Experimentally, NiCl2 (CdCl2 type, R-3m) has an ordered moment of 2.11 μB (for Ni).
Task: estimate the vdW-DF2 result for nickel chloride (NiCl2) (P6_3mc).
Answer: largest single-site spin moment (m_max) 1.448 μB

Q: What does HSE06+D3(BJ) give for neutral P_{i} in aluminum thiophosphate (AlPS4) (C2/m) (calculated in a cell of 48 atoms) (remark: doubtful: the result may have an error that comes from the set-up or the analysis)?
A: The largest single-site spin moment (m_max) is 0.253 μB.

Task: estimate the r²SCAN result for Ru2CoAl2 intermetallic (I4/mmm).
Answer: largest single-site spin moment (m_max) 2.272 μB

Task: estimate the HSE03 result for a (101) slab of manganese(II) nitride (Mn3N2) (approximately 11 Å thick) (remark: not the ground state).
Answer: largest single-site spin moment (m_max) 2.968 μB